First-principles data

r2SCAN meta-GGA predicts that P at the coincidence interface of Ir(111) with Si-terminated 3C-SiC(111) (most stable site, one solute atom per 0.77 nm², matched at 4:3 surface cells, rotated by 30°, SiC strained by 1.9% and 1.9%) (remark: an idealized interface, with no sites tried inside the SiC) has a minimum P-Ir distance from the solute of 2.43 Å, a minimum P-C distance from the solute of 3.23 Å, a minimum P-Si distance from the solute of 3.26 Å, an atoms-in-molecules (AIM) charge of the P solute atom of 0.18 e, a Hirshfeld-partitioned magnetic moment of solute P of 0.00 μB and a V_Voronoi of the P solute of 14.1 Å³.
r2SCAN meta-GGA predicts that phosphorus at the coincidence-lattice interface of iridium (111) with the (0001) face of β-phase Si3N4 (lowest-energy site, one solute atom per 1.60 nm², 25:3 surface unit cell match, twist angle 30°, Si3N4 strain 3.2% and 3.2%) (remark: an idealized interface, with no sites tried inside the Si3N4) has a minimum P-Ir distance from the solute of 2.24 Å, a minimum P-Si distance from the solute of 2.60 Å, a minimum P-N distance from the solute of 2.75 Å, an atoms-in-molecules (AIM) charge of the P solute atom of 0.22 e, a Hirshfeld-partitioned magnetic moment of solute P of 0.00 μB and a V_Voronoi of the P solute of 15.0 Å³.